HSE06 predicts that Hf_Al in wurtzite aluminium nitride (charge -1, spin 1, about Cs symmetry, nucleus: Al with 4 N at 1.90 to 1.94 Å, 2.9 Å from the atom with the most spin, mean of 2 alike) (remark: the ground state is unsure) has a quadrupole coupling constant CQ(²⁷Al) of -3.66 MHz, an electric field gradient asymmetry parameter of 0.57, a net unpaired spin inside the atomic Voronoi polyhedron of 0.159 electrons, a s contribution to the site's PAW-sphere spin magnetisation of 0.002 electrons, a p-orbital spin population in the atom's PAW sphere of 0.017 electrons and an integrated d spin density inside the atomic PAW sphere of 0.017 electrons.
HSE06 gives Ga on Al's site next to Mg on Al's site in α-Al2O3 (R-3c) (charge +2, spin 3/2, about C1 symmetry, nucleus: Al with 6 O at 1.83 to 2.00 Å, 2.0 Å from the atom with the most spin) a quadrupole coupling constant CQ(²⁷Al) of 6.02 MHz, an electric field gradient asymmetry parameter of 0.02, a net unpaired spin inside the atomic Voronoi polyhedron of -0.016 electrons, a s contribution to the site's PAW-sphere spin magnetisation of -0.005 electrons, a p-orbital spin population in the atom's PAW sphere of -0.009 electrons and an integrated d spin density inside the atomic PAW sphere of -0.004 electrons.